Computed values

Compound & Space group & System & Method & Result \\
\hline
OF₂ & Aea2 & - & HSE06+D3 & net magnetization 0.00 μB per atom \\
KNa₃Li(CN₂)₂(N₃) & C2/m & - & DFT-r2SCAN & volume per atom 12.7 Å3/atom \\
Zr₃TiN₄ & I4/mmm & - & DFT-r2SCAN & volume per atom 11.5 Å3/atom \\
LiIn2Pb & P4/mmm & (001) surface & DFT-r2SCAN & surface energy σ 0.43 J/m2 \\
Be4SeS3 & P-43m & - & DFT-HSE06 & calculated band gap 3.57 eV \\
MgZnO₂ & Pna2₁ & - & G0W0 from r2SCAN (with r2SCAN's spin-orbit coupling added) & calculated direct QP gap minus fundamental QP gap (G_0W_0, SOC included) 0.00 eV \\
Re2RuB6 & Cmcm & - & Meep, on r2SCAN & wire-grid polarizer extinction ratio at 248 nm 40.8 dB; transmission of the wire grid at 248 nm 39 % \\
SnMoO4 & I41/a & - & DFT-r2SCAN & formation energy per atom -1.84 eV per atom \\
CdCN₂ & R3̄m & - & DFT-HSE06 & calculated smallest direct gap 3.75 eV; calculated band gap including spin-orbit coupling 3.63 eV \\
CaNd₃Te₄ & R3̄m & - & r2SCAN, from the optical spectrum & plasma frequency of the Drude term 3.98 eV \\
LiLuTi2O6 & Pnma & - & DFT-HSE06 & calculated smallest direct gap 4.64 eV \\
BaAg4Cd & P6/mmm & (10-12) surface & DFT-PBEsol & surface energy σ 0.62 J/m2 \\
ilmenite-type ZnSiO₃ & R3̄ & - & DFT-r2SCAN & calculated smallest direct gap 4.93 eV \\
CdZnBr₄(112) & I4₁cd & - & DFT-r2SCAN & surface energy σ 0.16 J/m2 \\
Li5Cd4SnSb3 & P-42m & - & DFT-r2SCAN & theoretical density 5.31 g/cm^3; E_hull (compound itself excluded from the hull) 21 meV per atom; E_coh 2.20 eV per atom \\
K₂Ta₂O₅ & P4₂/mmc & - & DFT-r2SCAN & smallest eigenvalue of the plasma frequency tensor 2.11 eV; ratio of the second-largest to the largest principal plasma energy 1; α_sol (flat surface) 54 %; T_vis (daylight, 10 nm thick film) 94 %; −ε′/ε″ (633 nm) 0.00; optical reflectance for 633 nm light 50 % \\
CuAuSiTe₃ & P2₁ & - & DFT-r2SCAN & volume per atom 27.6 Å3/atom \\
Al₆Si₆B₇N₇Se₆ & P3 & - & r2SCAN+rVV10 & theoretical density 2.91 g/cm^3 \\
Ca₂CdBi₂ & Cmc2₁ & - & r2SCAN+rVV10 & lattice thermal conductivity along the a axis at 300 K from the Boltzmann transport equation with r2SCAN 0.70 W/(m K); κ_L along b at 300 K (r2SCAN, phonon BTE) 0.52 W/(m K); lattice thermal conductivity κ_L in the c direction at 300 K from the phonon BTE with the r2SCAN functional 0.49 W/(m K); phonon mean free path at 50% cumulative lattice thermal conductivity at 300 K (BTE, r2SCAN) 13.3 nm; average LTC at 300 K excluding isotope scattering, from r2SCAN Boltzmann transport calculations 0.57 W/(m K); four-phonon scattering fraction for heat-carrying modes at 300 K from the Boltzmann transport equation with r2SCAN 26.1 % \\
RbTlS2 & I4/mcm & - & DFT-r2SCAN & volume per atom 28.5 Å3/atom \\
CaScAlSi₂ & Pnma & - & DFT-r2SCAN & bulk modulus K 83 GPa \\
BaAu₁₂ & Fm3̄c & - & DFT-r2SCAN & net magnetization 0.00 μB per atom \\
SrMnO₃ & Pm3̄m & - & DFT-HSE06 & net magnetization 0.00 μB per atom \\
ZrPtSn & F-43m & - & DFT-PBEsol & modulus of rigidity (G) 69 GPa; Young's modulus 179 GPa \\
Pd₅Ga₂O₈ & C2/m & - & a learned potential, on a structure that the potential relaxed and DFT didn't & MLIP-relaxed volume (no DFT relaxation) 11.46 Å3/atom; MLFF formation energy E_form of the MLFF-optimised structure without DFT re-optimisation -1.095 eV per atom; MLIP energy above competing phases (MLIP-relaxed structure, no DFT relaxation) 57 meV per atom \\
MgHfNbN3 & Imm2 & - & DFT-PBEsol & theoretical density 8.79 g/cm^3; E_hull (compound itself excluded from the hull) 75 meV per atom; total DOS at the Fermi energy 0.29 per eV per atom \\
Ti2RuRh & Fm-3m & - & DFT-PBEsol & bulk modulus K 221 GPa \\
Y₄SiSe₃ & R3̄m & spin-orbit: if heavy & DFT-r2SCAN & r2SCAN electron-phonon resistivity at 300 K in the lowest-resistivity direction, including any SOC correction 36.86 micro-ohm cm; r2SCAN electrical resistivity anisotropy ratio (max/min, including any SOC correction) 1.38; electrical resistivity due to phonon scattering at 77 K in the Ziman approximation, using r2SCAN with any correction for spin-orbit interaction 7.65 micro-ohm cm; temperature coefficient of the phonon-limited resistivity at 300 K (r2SCAN, with any spin-orbit correction) 0.351 % per K; τ_Drude (300 K, r2SCAN, SOC-corrected where applicable) 8.2 fs; plasma frequency ω_p (r²SCAN, with any spin-orbit correction) 3.83 eV \\
Ba₃Sn₂O₅S₂ & I4/mmm & - & r2SCAN+rVV10, averaged at 300 K & avg. m_h* 0.97 m_0 \\
Cu12FeAl3S16 & I-43m & - & DFT-r2SCAN & largest atomic magnetic moment 3.12 μ_B; magnetic polarization J 0.00 T; unsigned degree of spin polarisation at E_F 0.00 %; energy advantage of parallel spin alignment over the best alternative arrangement -68 meV per magnetic atom \\
Ni₃AlTe₂ & P6₃/mmc & - & DFT-r2SCAN & phonon-limited resistivity along the most conductive direction at 300 K 16.20 micro-ohm cm; maximum-to-minimum directional resistivity ratio 13.44; ρ_ph(77 K) from Ziman's formula with r2SCAN 3.85 micro-ohm cm; phonon-limited (1/ρ)(dρ/dT) at T = 300 K from r2SCAN 0.360 % per K; r2SCAN Drude scattering time τ at 300 K 13.6 fs; ħω_p (r²SCAN) 3.91 eV \\
Mg₃Pt₃Ge₄(110) & Im3̄m & - & DFT-r2SCAN & surface energy σ 1.11 J/m2 \\